Simulation summary

crystal, space group, method, result
Sr₃Zn₂Sn₃, "Cmcm, no. 63", r²SCAN, nearest neighbours (Zn–Sn) 2.80 Å; nearest neighbours (Sr–Zn) 3.35 Å; nearest neighbours (Sr–Sn) 3.36 Å
ScRhZn₄, "F4̄3m, no. 216", r²SCAN, calculated least direct gap 0.66 eV
Rb₂Tl₂PoO₆, "C2/m, no. 12", r²SCAN, electron mass (at 11° from [10−1]) 1.8 m_e; electron mass (at 19° from [101]) 2.3 m_e; electron mass (along b) 2.5 m_e
MgAlCrS4, Imma, r²SCAN, hole mass (along b) 2.0 m_e; hole mass (along c) 3.0 m_e; hole mass (along a) 4.7 m_e
Lu₃TlN, "Pm3̄m, no. 221", r²SCAN, nearest neighbours (Lu–N) 2.33 Å; nearest neighbours (Lu–Tl) 3.29 Å
TiTaN, "Pnma, no. 62", r²SCAN, nearest neighbours (Ti–N) 2.02 Å; nearest neighbours (Ta–N) 2.13 Å
SrEu2I6, P-31m, r2SCAN+rVV10, calculated band gap 1.3 eV
LaPdAsO, P4/nmm, r²SCAN, volume 19 Å³ per atom